Compound & Space group & Functional & ε$_{2}$^inter(3 eV) & ε$_{2}$^inter(5 eV) \\
\hline
MoCrIr$_{6}$ & P4/mmm & r²SCAN & 31 & 8.8 \\